Simulation summary

An Oᵢ-Zr_In pair in c-In₂O₃ (most stable configuration of each charge state) was studied in DD-r2SCAN (remark: the pair may not be bound; not checked against measurements), where its defect relaxation volume in charge state +2 at EF = E_VBM equals 10.2 Å3 and its relaxation volume in charge state +2 with the Fermi level at the conduction band minimum equals 21.5 Å3.
Within r²SCAN, a Hᵢ-Zr_Al pair in AlN (charge state 0, Cs symmetry) is found to have an average distance between the defect H atom and 2 neighboring Al atoms of 1.808 Å and a net μ_spin of 0 Bohr magnetons.
A La_Hf-F_O pair in ordered Hf₀.₅Zr₀.₅O₂ in Pc (polar orthorhombic phase, Hf and Zr in alternate (001) planes, charge -1, spin 1/2, on the O site with 1 Hf and 2 Zr at a mean 2.11 Å, about C1 symmetry, nucleus: Hf with 7 O at 2.05 to 2.25 Å, 3.21 Å from the atom with the most spin) was studied in PBEsol on HSE06 geometries, where its integrated spin magnetization in the atom's Voronoi volume equals 0.106 electrons.
Within DD-RSH-CAM, an Arᵢ center in ordered Ga₀.₁₂₅Al₀.₈₇₅N in Cm (alloy with ordered site occupancies) (remark: this charge state isn't settled) is found to have a r_min(Ar–Al), charge state q = +4 of 2.41 Å, a r_min(Ar–Al), charge state q = +2 of 2.28 Å, a r_min(Ar–N), charge state q = +1 of 2.05 Å, a r_min(Ar–Al), charge state q = 0 of 2.07 Å and a r_min(Ar–Al), charge state q = -2 of 2.08 Å.